DFT results

NH₂N on Ru(101̄1); optB88-vdW//rev-vdW-DF2 (remark: the same calculation in rev-vdW-DF2 missed its lab check); formation energy (against NH3(g) and H2(g)): 0.44 eV